According to DFT (PBEsol), GeSe2 in Fdd2 has an atomic volume of 29 Å³ per atom.